Computed values

According to r²SCAN+rVV10, a surface Ti atom (bonded to 5 N, and to Cl of the adsorbate; level with the adsorbate-free surface's top heavy atom; one of 3 alike) beside reacted GaCl3 (split into ClGa (on Ti) and 2 × Cl (on Ti)) on bare TiN(100) (coverage 0.86 per nm²) (remark: other products may be lower) has a shortest Ti-N bond distance of 2.11 Å, a longest Ti–N bond length of 2.13 Å and a surface–adsorbate Ti–Cl bond length of 2.44 Å.

At the r²SCAN+rVV10 level, a Ti atom (in C6H18N3Ti; bonded to 3 N, and to O of the surface) of the adsorbed product of the step O-H* + Ti(NMe2)4 → O-Ti(NMe2)3* + HNMe2 on hydroxylated bixbyite In2O3(111), with 3.4 bridging OH per nm² (coverage 0.56 per nm²) (remark: the product may have lower forms) shows a shortest Ti-N bond distance of 1.90 Å, a longest Ti–N bond length of 2.02 Å, an adsorbate–surface Ti–O bond length of 1.71 Å and a vertical offset Δz from the highest non-H atom of the pre-adsorption surface of 1.6 Å.